With DFT-r2SCAN, we obtain for Sb replacing Si at the CoSi2(111)/w-AlN(000-1) coincidence interface (Si-terminated CoSi2, N-terminated AlN) (one solute atom per 1.10 nm², matched at 9:13 surface cells, rotated by 13.9°, AlN strained by 0.7% and 0.7%) (remark: not checked against measurements; an idealized interface, with no sites tried inside the AlN; the conductor would break within itself first) a free-surface segregation energy from a substitutional site in bulk CoSi2 (negative if bound) (solute on the CoSi2 fracture surface) of -2.45 eV.